Computed values

When the V-Co-Sn compound VCo2Sn in Fm-3m, #225 is calculated with LDA, the near-Fermi-level density of states (DOS, window half-width ≈ 0.2 eV) is 0.983 states/eV per atom, the mean Fermi velocity ⟨vF⟩ is 1.623 10⁵ m/s, the near-EF spin polarization is 71.30 % and the maximum spin magnetic moment on a single atom is 1.067 μB.